{"formula": "skutterudite CeOs₄P₁₂", "xc": "r2SCAN+D3", "site-resolved spin magnetic moment of Ce [μB]": 0.54}
{"formula": "Ce₃Pd₃Bi₄", "sg": "I-43d", "xc": "r2SCAN+D4", "site-resolved spin magnetic moment of Ce [μB]": 0.89}
{"formula": "CeRu₂Si₂", "sg": "I4/mmm", "xc": "rev-vdW-DF2", "site-resolved spin magnetic moment of Ce [μB]": 0.00}
{"formula": "CeB₄", "sg": "P4/mbm", "xc": "revPBE", "site-resolved spin magnetic moment of Ce [μB]": 0.00}
{"formula": "filled skutterudite CeRu₄P₁₂", "xc": "SCAN", "site-resolved spin magnetic moment of Ce [μB]": 0.65}
{"formula": "CeIn3", "sg": "Pm-3m", "xc": "vdW-DF3-opt2", "site-resolved spin magnetic moment of Ce [μB]": 0.80, "lab value": "ordered moment = 0.65 μB (AuCu3 type, for Ce)"}
{"formula": "skutterudite CeFe₄P₁₂", "xc": "r2SCANh", "site-resolved spin magnetic moment of Ce [μB]": 0.66}
{"formula": "NaCeP₂Se₆", "sg": "P2₁/c", "xc": "r²SCAN", "site-resolved spin magnetic moment of Ce [μB]": 1.01}